Simulation summary

[PBEsol] Ru [No. 194], atomic phosphorus adsorbed on the (0001) surface, unreconstructed stepped (01-19) slab, B-type steps (close-packed, triangular microfacet) alternating with A-type, terraces 10.5 Å wide on average, P adatom on an fcc site at the centre of the terrace, 3-fold coordinated by terrace Ru, 8.1 Å of step per adatom: height above the unrelaxed terrace = 1.72 Å, shortest P-Ru distance = 2.31 Å
[PBEsol] Rh [No. 225], Ag impurity on the (111) surface, silver adatom in a threefold fcc hollow of the terrace, coverage of one atom per 8.0 Å of step, on unreconstructed vicinal (332) with terraces of width 12.3 Å and close-packed B steps exposing triangular microfacets: height above the unrelaxed terrace = 2.10 Å, shortest Ag-Rh distance = 2.68 Å